tetragonal rutile stannic oxide, Al incorporated on the Sn sublattice (Al_Sn), charge 0, spin 1/2, about C2v symmetry, nucleus: Sn with 6 O at 2.06 to 2.11 Å, 4.8 Å from the atom with the most spin | r²SCAN on HSE06 geometries (remark: the isotropic part lacks core polarization) | a_iso(¹¹⁹Sn): 15.9 MHz | ¹¹⁹Sn dipolar hyperfine coupling T (A∥ = a_iso + 2T): 0.46 MHz